DFT results

crystal	symmetry	functional	result
NaSc2PaO6	R3	r²SCAN shifted to the HSE06 gap	zero-frequency electronic refractive index 1.97; high-frequency dielectric constant 3.87; 589 nm refractive index 2.01; birefringence in the long-wavelength limit 0.031; birefringence Δn at 589 nm 0.033; Abbe coefficient 36
ZrSe2IBr	P-1	r²SCAN+rVV10 shifted to the HSE06 gap	zero-frequency electronic refractive index 2.52; high-frequency dielectric constant 6.33; 589 nm refractive index 2.87; birefringence in the long-wavelength limit 0.177; birefringence Δn at 589 nm 0.241; photon energy at which the direct absorption coefficient reaches 1 μm⁻¹ 2.07 eV
LuCu3S3	R-3	r²SCAN shifted to the HSE06 gap	zero-frequency electronic refractive index 2.80; high-frequency dielectric constant 7.86; 589 nm refractive index 3.07; birefringence in the long-wavelength limit 0.110; birefringence Δn at 589 nm 0.172; photon energy at which the direct absorption coefficient reaches 1 μm⁻¹ 2.68 eV
CsBiMo2O8	P-3	r²SCAN shifted to the HSE06 gap	zero-frequency electronic refractive index 1.87; high-frequency dielectric constant 3.51; 589 nm refractive index 1.93; birefringence in the long-wavelength limit 0.006; birefringence Δn at 589 nm 0.002; Abbe coefficient 23
KPuO3Cl	P21/m	r²SCAN shifted to the HSE06 gap	zero-frequency electronic refractive index 1.91; high-frequency dielectric constant 3.67; 589 nm refractive index 2.03; birefringence in the long-wavelength limit 0.121; birefringence Δn at 589 nm 0.178; Abbe coefficient 7.1
Cs3NaNp2Te6	C2/m	r²SCAN+rVV10 shifted to the HSE06 gap	zero-frequency electronic refractive index 2.49; high-frequency dielectric constant 6.19; 589 nm refractive index 2.92; birefringence in the long-wavelength limit 0.186; birefringence Δn at 589 nm 0.562; photon energy at which the direct absorption coefficient reaches 1 μm⁻¹ 1.72 eV
RbAtF2	R-3m	r²SCAN shifted to the HSE06 gap	zero-frequency electronic refractive index 1.62; high-frequency dielectric constant 2.64; 589 nm refractive index 1.65; birefringence in the long-wavelength limit 0.156; birefringence Δn at 589 nm 0.166; Abbe coefficient 30
BaCd(SeO4)2	R-3	r²SCAN shifted to the HSE06 gap	zero-frequency electronic refractive index 1.77; high-frequency dielectric constant 3.15; 589 nm refractive index 1.80; birefringence in the long-wavelength limit 0.030; birefringence Δn at 589 nm 0.032; Abbe coefficient 50
PdPuCl6	C2/m	r²SCAN+rVV10 shifted to the HSE06 gap	zero-frequency electronic refractive index 2.20; high-frequency dielectric constant 4.83; 589 nm refractive index 3.08; birefringence in the long-wavelength limit 0.480; birefringence Δn at 589 nm 2.266; photon energy at which the direct absorption coefficient reaches 1 μm⁻¹ 2.00 eV
NaScW2O8	P2/c	r²SCAN shifted to the HSE06 gap	zero-frequency electronic refractive index 2.08; high-frequency dielectric constant 4.34; 589 nm refractive index 2.14; birefringence in the long-wavelength limit 0.075; birefringence Δn at 589 nm 0.083; Abbe coefficient 28
Cu2ZnSiTe3S	Cm	r²SCAN shifted to the HSE06 gap	zero-frequency electronic refractive index 3.01; high-frequency dielectric constant 9.03; 589 nm refractive index 3.39; birefringence in the long-wavelength limit 0.163; birefringence Δn at 589 nm 0.567; photon energy at which the direct absorption coefficient reaches 1 μm⁻¹ 1.45 eV
CsMgRuCl6	P312	r²SCAN+rVV10 shifted to the HSE06 gap	zero-frequency electronic refractive index 1.75; high-frequency dielectric constant 3.07; 589 nm refractive index 1.82; birefringence in the long-wavelength limit 0.027; birefringence Δn at 589 nm 0.078; photon energy at which the direct absorption coefficient reaches 1 μm⁻¹ 2.20 eV